First-principles data

According to r2SCAN meta-GGA, Ta2Nb4As3Sb3 [Cm] has a mean Sb-site bond distance (CN = 6) of 2.781 Å.
At the r2SCAN meta-GGA level, Bi$_{4}$LiSb$_{3}$O$_{14}$ [C2/c] shows a mean Sb-site bond distance (CN = 6) of 1.992 Å.